DFT results

We ran PBEsol on Pt₅V₃ in P4/mmm, no. 123 and found that its elastic constant C33 is 422.7 GPa, its elastic constant C44 is 130.1 GPa, its Poisson's ratio (Hill average) is 0.294, its longitudinal speed of sound in a polycrystal is 5.134 km/s, its transverse speed of sound in a polycrystal is 2.772 km/s and its elastic Debye temperature is 381.5 K.
When HgAl2O4 in P-42m is calculated with r²SCAN, the elastic constant C33 is 177.2 GPa, the elastic constant C44 is 27.67 GPa and the Poisson's ratio (Hill average) is 0.349.
When SnAgSr in P6̄2m, no. 189 is calculated with PBEsol, the elastic constant C33 is 82.43 GPa, the elastic constant C44 is 33.35 GPa, the Poisson's ratio (Hill average) is 0.264, the longitudinal speed of sound in a polycrystal is 3.570 km/s, the transverse speed of sound in a polycrystal is 2.021 km/s and the elastic Debye temperature is 226.3 K.
We ran HSE06 on Ni₂CoTa in P4/mmm, no. 123 and found that its elastic constant C33 is 402.8 GPa, its elastic constant C44 is 142.8 GPa, its Poisson's ratio (Hill average) is 0.289, its longitudinal speed of sound in a polycrystal is 5.781 km/s, its transverse speed of sound in a polycrystal is 3.150 km/s and its elastic Debye temperature is 460.0 K.
When CdLaPTe in R3̄m, no. 166 is calculated with PBEsol, the elastic constant C33 is 29.05 GPa, the elastic constant C44 is 1.56 GPa, the Poisson's ratio (Hill average) is 0.349, the longitudinal speed of sound in a polycrystal is 2.615 km/s, the transverse speed of sound in a polycrystal is 1.259 km/s and the elastic Debye temperature is 136.9 K.
We ran r²SCAN on Mg2Sc2O5 in P63/mmc and found that its elastic constant C33 is 246.8 GPa, its elastic constant C44 is 56.58 GPa, its Poisson's ratio (Hill average) is 0.323, its longitudinal speed of sound in a polycrystal is 8.386 km/s, its transverse speed of sound in a polycrystal is 4.287 km/s and its elastic Debye temperature is 620.4 K.
When TaHf₂B₆ in P6/mmm, no. 191 is calculated with PBEsol, the elastic constant C33 is 454.8 GPa, the elastic constant C44 is 264.3 GPa, the Poisson's ratio (Hill average) is 0.173, the longitudinal speed of sound in a polycrystal is 7.148 km/s, the transverse speed of sound in a polycrystal is 4.493 km/s and the elastic Debye temperature is 695.1 K.
When PbNi₅Ge in P4/mmm, no. 123 is calculated with HSE06, the elastic constant C33 is 237.2 GPa, the elastic constant C44 is 77.77 GPa, the Poisson's ratio (Hill average) is 0.320, the longitudinal speed of sound in a polycrystal is 4.954 km/s, the transverse speed of sound in a polycrystal is 2.549 km/s and the elastic Debye temperature is 360.1 K.
When MgBeHg2Te4 in P3m1 is calculated with PBEsol, the elastic constant C33 is 85.14 GPa, the elastic constant C44 is 12.36 GPa, the Poisson's ratio (Hill average) is 0.345, the longitudinal speed of sound in a polycrystal is 3.142 km/s, the transverse speed of sound in a polycrystal is 1.528 km/s and the elastic Debye temperature is 162.5 K.
We ran PBEsol on AgNa₂KO₂ in I4/mmm, no. 139 and found that its elastic constant C33 is 81.87 GPa, its elastic constant C44 is 5.31 GPa and its Poisson's ratio (Hill average) is 0.347.
When CuRu₈ in I4/mmm, no. 139 is calculated with r²SCAN, the elastic constant C33 is 477.2 GPa, the elastic constant C44 is 223.3 GPa, the Poisson's ratio (Hill average) is 0.259, the longitudinal speed of sound in a polycrystal is 6.644 km/s, the transverse speed of sound in a polycrystal is 3.791 km/s and the elastic Debye temperature is 528.1 K.
We ran PBEsol on Hg₂BaP₂ in P3̄m1, no. 164 and found that its elastic constant C33 is 89.51 GPa, its elastic constant C44 is 10.59 GPa, its Poisson's ratio (Hill average) is 0.329, its longitudinal speed of sound in a polycrystal is 3.324 km/s, its transverse speed of sound in a polycrystal is 1.679 km/s and its elastic Debye temperature is 192.0 K.
We ran PBEsol on InCs₂Cl₅ in P4/mmm, no. 123 and found that its elastic constant C33 is 48.00 GPa, its elastic constant C44 is 4.63 GPa, its Poisson's ratio (Hill average) is 0.276, its longitudinal speed of sound in a polycrystal is 2.453 km/s, its transverse speed of sound in a polycrystal is 1.365 km/s and its elastic Debye temperature is 138.6 K.
We ran PBEsol on Cu₄Zr₆HfY in I4mm, no. 107 and found that its elastic constant C33 is 152.0 GPa, its elastic constant C44 is 62.06 GPa, its Poisson's ratio (Hill average) is 0.307, its longitudinal speed of sound in a polycrystal is 4.751 km/s, its transverse speed of sound in a polycrystal is 2.507 km/s and its elastic Debye temperature is 312.3 K.
When AlCdRh₄Sc₂ in P4/mmm, no. 123 (lattice fixed to that of Sc₂Rh₄TlAl) is calculated with PBEsol, the elastic constant C33 is 234.5 GPa, the elastic constant C44 is 82.12 GPa, the Poisson's ratio (Hill average) is 0.297, the longitudinal speed of sound in a polycrystal is 5.451 km/s, the transverse speed of sound in a polycrystal is 2.928 km/s and the elastic Debye temperature is 390.3 K.
We ran PBEsol on Mg2ZrSnO6 in R3 and found that its elastic constant C33 is 251.5 GPa, its elastic constant C44 is 92.72 GPa, its Poisson's ratio (Hill average) is 0.271, its longitudinal speed of sound in a polycrystal is 7.351 km/s, its transverse speed of sound in a polycrystal is 4.118 km/s and its elastic Debye temperature is 607.5 K.
We ran r²SCAN on ZnCu₂AuSc₄ in R3̄m, no. 166 and found that its elastic constant C33 is 169.5 GPa, its elastic constant C44 is 39.74 GPa, its Poisson's ratio (Hill average) is 0.303, its longitudinal speed of sound in a polycrystal is 4.857 km/s, its transverse speed of sound in a polycrystal is 2.582 km/s and its elastic Debye temperature is 327.8 K.
When Ga₄Ta₂Sc in I4/mmm, no. 139 (lattice fixed to that of ScV₂Ga₄) is calculated with HSE06, the elastic constant C33 is 427.6 GPa, the elastic constant C44 is 116.0 GPa, the Poisson's ratio (Hill average) is 0.264, the longitudinal speed of sound in a polycrystal is 5.985 km/s, the transverse speed of sound in a polycrystal is 3.388 km/s and the elastic Debye temperature is 451.8 K.
When Ga₂NbTiAs₂ in P4mm, no. 99 (lattice fixed to that of TiNbSi₂As₂) is calculated with PBEsol, the elastic constant C33 is 259.3 GPa, the elastic constant C44 is 64.25 GPa, the Poisson's ratio (Hill average) is 0.296, the longitudinal speed of sound in a polycrystal is 5.953 km/s, the transverse speed of sound in a polycrystal is 3.203 km/s and the elastic Debye temperature is 426.3 K.
We ran PBEsol on BaTeWO₆ in P3, no. 143 and found that its elastic constant C33 is 42.81 GPa, its elastic constant C44 is 28.57 GPa, its Poisson's ratio (Hill average) is 0.326, its longitudinal speed of sound in a polycrystal is 3.508 km/s, its transverse speed of sound in a polycrystal is 1.781 km/s and its elastic Debye temperature is 235.4 K.
When Co₃Ti₂Si in P6₃/mmc, no. 194 is calculated with HSE06, the elastic constant C33 is 419.6 GPa, the elastic constant C44 is 34.28 GPa, the Poisson's ratio (Hill average) is 0.334, the longitudinal speed of sound in a polycrystal is 6.952 km/s, the transverse speed of sound in a polycrystal is 3.469 km/s and the elastic Debye temperature is 507.5 K.
When Ta5W4Mo in P4/mmm is calculated with PBEsol, the elastic constant C33 is 389.0 GPa, the elastic constant C44 is 74.58 GPa, the Poisson's ratio (Hill average) is 0.358, the longitudinal speed of sound in a polycrystal is 4.595 km/s, the transverse speed of sound in a polycrystal is 2.160 km/s and the elastic Debye temperature is 284.6 K.
When VSiP in P4/nmm, no. 129 is calculated with r²SCAN, the elastic constant C33 is 427.6 GPa, the elastic constant C44 is 85.27 GPa, the Poisson's ratio (Hill average) is 0.212, the longitudinal speed of sound in a polycrystal is 8.562 km/s, the transverse speed of sound in a polycrystal is 5.176 km/s and the elastic Debye temperature is 720.6 K.
When HfTiZr4Si4 in P4/m is calculated with PBEsol, the elastic constant C33 is 208.9 GPa, the elastic constant C44 is 122.5 GPa, the Poisson's ratio (Hill average) is 0.227, the longitudinal speed of sound in a polycrystal is 6.460 km/s, the transverse speed of sound in a polycrystal is 3.841 km/s and the elastic Debye temperature is 486.4 K.
When PdCuSn4 in P4/mmm (on the lattice of PdAgSn4) is calculated with r²SCAN, the elastic constant C33 is 75.51 GPa, the elastic constant C44 is 10.73 GPa, the Poisson's ratio (Hill average) is 0.385, the longitudinal speed of sound in a polycrystal is 3.147 km/s, the transverse speed of sound in a polycrystal is 1.363 km/s and the elastic Debye temperature is 158.8 K.
We ran PBEsol on TiZr₄C₂Se in P6̄m2, no. 187 and found that its elastic constant C33 is 235.4 GPa, its elastic constant C44 is 87.72 GPa, its Poisson's ratio (Hill average) is 0.229, its longitudinal speed of sound in a polycrystal is 6.296 km/s, its transverse speed of sound in a polycrystal is 3.731 km/s and its elastic Debye temperature is 483.2 K.
When AgLuO₂ in P6₃/mmc, no. 194 is calculated with r²SCAN, the elastic constant C33 is 298.5 GPa, the elastic constant C44 is 6.99 GPa and the Poisson's ratio (Hill average) is 0.386.
We ran HSE06 on ScKSSe in R3m, no. 160 and found that its elastic constant C33 is 86.50 GPa, its elastic constant C44 is 29.07 GPa, its Poisson's ratio (Hill average) is 0.236, its longitudinal speed of sound in a polycrystal is 5.202 km/s, its transverse speed of sound in a polycrystal is 3.058 km/s and its elastic Debye temperature is 347.1 K.
We ran PBEsol on SiGe in P6̄m2, no. 187 and found that its elastic constant C33 is 188.0 GPa, its elastic constant C44 is 44.20 GPa, its Poisson's ratio (Hill average) is 0.219, its Vickers hardness (empirical estimate) is 8.496 GPa, its longitudinal speed of sound in a polycrystal is 6.303 km/s and its transverse speed of sound in a polycrystal is 3.780 km/s.
When RhW₅ in P4/mmm, no. 123 is calculated with HSEsol, the elastic constant C33 is 426.5 GPa, the elastic constant C44 is 135.2 GPa, the Poisson's ratio (Hill average) is 0.352, the longitudinal speed of sound in a polycrystal is 5.064 km/s, the transverse speed of sound in a polycrystal is 2.417 km/s and the elastic Debye temperature is 326.2 K.
We ran optB88-vdW on zinc dichloride (ZnCl₂) in R3̄m, no. 166 and found that its elastic constant C33 is 29.18 GPa, its elastic constant C44 is 4.29 GPa and its Poisson's ratio (Hill average) is 0.303.
When AgTaHf in P4/nmm, no. 129 is calculated with PBEsol, the elastic constant C33 is 205.8 GPa, the elastic constant C44 is 81.81 GPa, the Poisson's ratio (Hill average) is 0.319, the longitudinal speed of sound in a polycrystal is 4.075 km/s, the transverse speed of sound in a polycrystal is 2.103 km/s and the elastic Debye temperature is 265.7 K.